With r2SCAN ΔSCF on r2SCAN+rVV10 geometries, we obtain for an Al atom (bonded to 3 N of the surface) of reacted AlMe2Cl (split into Al (on N), 2 × CH3 (on Si) and Cl (on Si)) on bare β-Si3N4(0001) (coverage 0.67 per nm²) (remark: its lab check passed, but had no case like this; the surface is metastable, as it has a lower form; its calibration, in a metal, may not carry over; other products may be lower) an Al 2p3/2 core-electron binding energy (CEBE) from the adsorbate-free substrate's vacuum level on a scale anchored to one measured line of 80.42 eV.

With HSE06 ΔSCF on r2SCAN+rVV10 geometries, we obtain for a surface Al atom (bonded to F and 3 O, and to Cl of the adsorbate; 1.6 Å below the adsorbate-free surface's top heavy atom) beside intact adsorbed AlMe2Cl on amorphous Al2O3 surface with F at an areal density of 7.2 atoms/nm² (0.90 nm⁻² coverage) (remark: its lab check passed, but had no case like this; one small patch, and a learned potential made the glass; the surface is metastable, as it has a lower form; its calibration, in a metal, may not carry over; a bond of the surface opens) an Al 2p3/2 core-electron binding energy (CEBE) from the adsorbate-free substrate's vacuum level on a scale anchored to one measured line of 81.78 eV.

Calculations on an Al atom (bonded to C and 2 Cl) of gaseous dichloro(methyl)aluminium (AlMeCl2) (gas phase, single molecule) with RPBE ΔSCF on r2SCAN+rVV10 geometries (remark: its lab check passed, but lacked some of these elements; its calibration, in a metal, may not carry over) yield an Al 2p3/2 ionization potential (IP, relative to vacuum, aligned to one experimental line) of 81.36 eV.

Calculations on an Al atom (bonded to 3 C) of gaseous trimethylaluminium (AlMe3) (gas phase, single molecule) with HSE06 ΔSCF on r2SCAN+rVV10 geometries (remark: its lab check passed, but lacked some of these elements; its calibration, in a metal, may not carry over) yield an Al 2p3/2 ionization potential (IP, relative to vacuum, aligned to one experimental line) of 79.30 eV.

With PBEsol ΔSCF on r2SCAN+rVV10 geometries, we obtain for a surface Al atom (bonded to 3 N, and to C of the adsorbate; 0.2 Å above the adsorbate-free surface's top heavy atom) beside reacted SiMe3(NMe2) (split into C4H12NSi (on Al and N) and CH3 (on Al)) on bare AlN(10-10) (coverage 1.08 per nm²) (remark: its lab check passed, but had no case like this; its calibration, in a metal, may not carry over; other products may be lower) an Al 2p3/2 core-electron binding energy (CEBE) from the adsorbate-free substrate's vacuum level on a scale anchored to one measured line of 77.90 eV.

With RPBE ΔSCF on r2SCAN+rVV10 geometries, we obtain for an Al atom (in CH3Al; bonded to C, and to 3 Co of the surface) of reacted AlMe3 (split into CH3Al (on Co) and 2 × CH3 (on Co)) on bare Co(0001) (coverage 1.19 per nm²) (remark: its lab check passed, but had no case like this; its calibration, in a metal, may not carry over; other products may be lower) a binding energy of the Al 2p3/2 photoemission line (zero at the Fermi level, calibrated using one measured line) of 72.49 eV.

Calculations on a surface Al atom (bonded to 6 Ni and 2 Al, and to Cl of the adsorbate; 0.2 Å above the adsorbate-free surface's top heavy atom; one of 2 alike) beside intact adsorbed MoO2Cl2 on bare NiAl(110) (coverage 1.08 per nm²) with RPBE ΔSCF on r2SCAN+rVV10 geometries (remark: its lab check passed, but had no case like this; its calibration, in a metal, may not carry over) yield a binding energy of the Al 2p3/2 photoemission line (zero at the Fermi level, calibrated using one measured line) of 72.91 eV.

With PBEsol ΔSCF on r2SCAN+rVV10 geometries, we obtain for an Al atom (bonded to 3 C, and to O of the surface) of intact adsorbed AlEt3 on α-cristobalite SiO2(101) surface with 4.9 single silanol groups per nm² (0.61 nm⁻² coverage) (remark: its lab check passed, but had no case like this; its calibration, in a metal, may not carry over) an Al 2p3/2 core-electron binding energy (CEBE) from the adsorbate-free substrate's vacuum level on a scale anchored to one measured line of 77.45 eV.